When Ba2CaSrTaNbO9 (P3m1, No. 156) is calculated with MACE-MPA-0 (machine-learned potential) (remark: doubtful: the cell and its end members may not have kept one structure), the mixing energy relative to Ba3SrTaNbO9 and Ca3SrTaNbO9 in the P3m1 structure is 16.51 meV/atom.